amorphous SiO2 with 4.1 OH per nm², reaction O-[C3H9Si]* + RuCpEt(CO)2 → O-Ru(C5H5)(CO)2* + [C3H9Si]Et (RuCpEt(CO)2 = dicarbonyl(cyclopentadienyl)(ethyl)ruthenium) at a full inhibitor layer of (dimethylamino)trimethylsilane (bound by SiMe3(NMe2) + H* → SiC3H9* + C2H7N; 2.8 per nm²), less one molecule per cell,, 1.45 nm² cell, gas at 10 Pa | transition-state theory on optB88-vdW//r2SCAN+rVV10 (remark: not checked against measurements; from a constrained structure, not a true saddle; one patch of a glass that a learned potential made; the final products' energy is unknown; the slab has a lower form; with estimated vibrations) | log10 of the net rate per site in s⁻¹ at 150 °C, for this reaction in the absence of competing ones: -51.4 | log10 of the net rate per site in s⁻¹ at 250 °C, for this reaction in the absence of competing ones: -41.8 | log10 of the net rate per site in s⁻¹ at 350 °C, for this reaction in the absence of competing ones: -35.3
amorphous Al2O3 with 7.2 OH/nm², reaction O-H* + MoOCl4 → O-MoOCl3* + HCl at a full inhibitor layer of (dimethylamino)trimethylsilane (bound by SiMe3(NMe2) + H* → SiC3H9* + C2H7N; 2.7 per nm²), A = 1.11 nm², P = 10 Pa | transition-state theory on r2SCAN+rVV10 (remark: not checked against measurements; one patch of a glass that a learned potential made; the slab has a lower form; with estimated vibrations) | log10 of the net rate per site in s⁻¹ at 250 °C, for this reaction in the absence of competing ones: -7.1 | log10 of the net rate per site in s⁻¹ at 400 °C, for this reaction in the absence of competing ones: -5.6 | log10 of the net rate per site in s⁻¹ at 550 °C, for this reaction in the absence of competing ones: -4.6
bare (110) face of molybdenum, reaction Ru(tmm)(CO)3 → Ru(tmm)(CO)2* + CO* (Ru(tmm)(CO)3 = tricarbonyl(trimethylenemethane)ruthenium) at a full inhibitor layer of butanethiol (bound by BuSH → C4H9S* + ½ H2; 5.9 per nm²), A = 1.54 nm², P = 10 Pa | transition-state theory on optB88-vdW//r2SCAN+rVV10 (remark: not checked against measurements; from a constrained structure, not a true saddle; the final products' energy is unknown; the inhibitors move aside, over an unknown barrier; with estimated vibrations) | log10 of the net rate per site in s⁻¹ at 150 °C, for this reaction in the absence of competing ones: -42.1 | log10 of the net rate per site in s⁻¹ at 250 °C, for this reaction in the absence of competing ones: -34.6 | log10 of the net rate per site in s⁻¹ at 350 °C, for this reaction in the absence of competing ones: -29.5
amorphous Ta2O5 with 4.7 OH/nm², reaction O-H* + Ru(tmm)(CO)3 → O-Ru(CO)3(tmm·H)* (Ru(tmm)(CO)3 = tricarbonyl(trimethylenemethane)ruthenium) at a full inhibitor layer of trimethoxy(propyl)silane (bound by Si(nPr)(OMe)3 + H* → SiC5H13O2* + CH4O; 1.6 per nm²), A = 1.27 nm², P = 10 Pa | transition-state theory on ωB97M-V//r2SCAN+rVV10 (remark: not checked against measurements; a higher saddle may lie on the way; an unconfirmed saddle; one patch of a glass that a learned potential made; the product can fall back, so it assumes a further step that takes 1 s; the slab has a lower form; with estimated vibrations) | log10 of the net rate per site in s⁻¹ at 150 °C, for this reaction in the absence of competing ones: -9.8 | log10 of the net rate per site in s⁻¹ at 250 °C, for this reaction in the absence of competing ones: -8.1 | log10 of the net rate per site in s⁻¹ at 350 °C, for this reaction in the absence of competing ones: -8.3
hydroxylated monoclinic ZrO2(-111), with 4.5 bridging OH per nm², carrying the product of O-H* + MoO2Cl2 → O-MoO2Cl* + HCl, reaction MoO2Cl* + H2 → (MoO2Cl·H2)* (with its H-H bond parted), A = 1.33 nm², P = 10 Pa | transition-state theory on r2SCAN+rVV10 (remark: not checked against measurements; a structure isn't fully relaxed; the precursor's own reaction is doubtful; the product can fall back, so it assumes a further step that takes 1 s; with estimated vibrations) | log10 of the net rate per site in s⁻¹ at 150 °C, for this reaction in the absence of competing ones: -17.8 | log10 of the net rate per site in s⁻¹ at 250 °C, for this reaction in the absence of competing ones: -14.2 | log10 of the net rate per site in s⁻¹ at 350 °C, for this reaction in the absence of competing ones: -13.5 | log10 of the net rate per site in s⁻¹ at 450 °C, for this reaction in the absence of competing ones: -13.2
amorphous HfO2 with 6.7 OH/nm², reaction O-H* + HfCp(NMe2)3 → O-Hf(C5H5)(NMe2)2* + HNMe2 (HfCp(NMe2)3 = (cyclopentadienyl)tris(dimethylamido)hafnium) at a full inhibitor layer of bis(dimethylamino)dimethylsilane (bound by SiMe2(NMe2)2 + H* → SiC4H12N* + C2H7N; 1.7 per nm²), A = 1.19 nm², P = 10 Pa | transition-state theory on rev-vdW-DF2//r2SCAN+rVV10 (remark: not checked against measurements; a product has no bond to the surface, and might desorb; a surface atom is drawn up, over an unknown barrier; one patch of a glass that a learned potential made; with estimated vibrations) | log10 of the net rate per site in s⁻¹ at 150 °C, for this reaction in the absence of competing ones: -25.4 | log10 of the net rate per site in s⁻¹ at 250 °C, for this reaction in the absence of competing ones: -22.0 | log10 of the net rate per site in s⁻¹ at 350 °C, for this reaction in the absence of competing ones: -19.6
bare (0001) face of ruthenium, reaction HfCp2Cl2 → Hf(C5H5)2Cl* + Cl* (HfCp2Cl2 = dichlorobis(cyclopentadienyl)hafnium) at a full inhibitor layer of aniline (bound by aniline → C6H6N* + ½ H2; 1.9 per nm²), less one molecule per cell,, A = 1.57 nm², P = 10 Pa | transition-state theory on r2SCAN+rVV10 (remark: not checked against measurements; an unconfirmed saddle; with estimated vibrations) | log10 of the net rate per site in s⁻¹ at 150 °C, for this reaction in the absence of competing ones: 4.1 | log10 of the net rate per site in s⁻¹ at 250 °C, for this reaction in the absence of competing ones: 4.1 | log10 of the net rate per site in s⁻¹ at 350 °C, for this reaction in the absence of competing ones: 3.6
bare (111) face of copper, reaction [C6H5S]* + Hf(NMe2)4 → NMe2* + [C6H5S]Hf(NMe2)3 (Hf(NMe2)4 = tetrakis(dimethylamido)hafnium) at a full inhibitor layer of benzenethiol (bound by PhSH → C6H5S* + ½ H2; 5.4 per nm²), A = 1.48 nm², P = 10 Pa | transition-state theory on optB88-vdW//r2SCAN+rVV10 (remark: not checked against measurements; a lower path may exist; an inhibitor lifts off the surface, over an unknown barrier; from a constrained structure, not a true saddle; the final products' energy is unknown; with estimated vibrations) | log10 of the net rate per site in s⁻¹ at 150 °C, for this reaction in the absence of competing ones: -125.8 | log10 of the net rate per site in s⁻¹ at 250 °C, for this reaction in the absence of competing ones: -102.8 | log10 of the net rate per site in s⁻¹ at 350 °C, for this reaction in the absence of competing ones: -87.1